DFT results

[ωB97X] Ca6Sn2NF in #139, arsenic dopant on a tin site (As_Sn), sublattice concentration 1/6: computed ε(lowest unoccupied) − ε(highest occupied) = 0.000 eV
[r2SCAN] In3Ga5P2Sb6 in #25: computed ε(lowest unoccupied) − ε(highest occupied) = 0.092 eV